Computed values

Q: What does r2SCAN give for orthorhombic Au4ZnGa in #36?
A: The average Bader volume of Au is 20.0 Å^3, the average Bader volume of Zn is 11.3 Å^3 and the average Bader volume of Ga is 13.3 Å^3.

Task: estimate the HSE06 result for trigonal Cs3TlMn2Cl8 in #164.
Answer: calculated bandgap energy 4.90 eV

Task: estimate the r2SCAN result for orthorhombic Mn5As in #65.
Answer: shear elastic modulus 50.7 GPa, modulus of elasticity 124 GPa, Poisson ratio (ν) 0.23, mass density 6.73 g cm⁻³, bulk modulus (K) 75.1 GPa and universal anisotropy index A^U 0.51

Q: What does r²SCAN+rVV10 give for trigonal YSiTe3 in #162?
A: The bulk modulus B is 23 GPa.

Q: What does r²SCAN+rVV10 give for rhombohedral Hf2SbTe2 in #166?
A: The Bader partial charge averaged over Hf sites is 1.67 e, the Bader partial charge averaged over Sb sites is -1.55 e and the Bader partial charge averaged over Te sites is -0.89 e.

Task: estimate the r2SCAN result for tetragonal V2NiAl in #123.
Answer: imaginary part of the dielectric constant due to interband transitions at 0.5 eV 68, imaginary part of the dielectric constant due to interband transitions at 0.75 eV 37, imaginary part of the dielectric constant due to interband transitions at 1 eV 26, imaginary part of the dielectric constant due to interband transitions at 1.25 eV 24, imaginary part of the dielectric constant due to interband transitions at 1.5 eV 24 and imaginary part of the dielectric constant due to interband transitions at 2 eV 24

Q: What does r²SCAN+rVV10 give for trigonal TlPbYBr6 in #163?
A: The CBM effective mass is 2.10 mₑ.

Task: estimate the r2SCAN result for orthorhombic Ag5BiSe4 in #71.
Answer: K/μ 4.62, longitudinal acoustic velocity 3.21 km s⁻¹, transverse elastic wave velocity vt 1.32 km s⁻¹, vm 1.49 km s⁻¹, Debye temperature θD 153 K and lower limit of lattice thermal conductivity 0.39 W/m·K

Task: estimate the r²SCAN+rVV10 result for C20H12Cd3N2O12 in P-1.
Answer: bulk modulus B 38 GPa

Q: What does r2SCAN give for rhombohedral CaPd4Ga2Al in #166?
A: The average Bader volume of Ca is 13.7 Å^3, the average Bader volume of Pd is 21.3 Å^3, the average Bader volume of Ga is 15.3 Å^3 and the average Bader volume of Al is 5.9 Å^3.

Task: estimate the r²SCAN+rVV10 shifted to the HSE06 gap result for monoclinic antimony oxybromide in #12.
Answer: long-wavelength limit of the optical refractive index n∞ 2.20, ε_inf 4.85, RI at 589 nm 2.32, zero-frequency electronic birefringence Δn(0) 0.362, birefringence Δn at 589 nm 0.474 and Abbe coefficient 13

Task: estimate the r2SCAN result for tetragonal ThAu2Si2 in #139.
Answer: DOS at the Fermi level (SOC included) 0.29 per eV per atom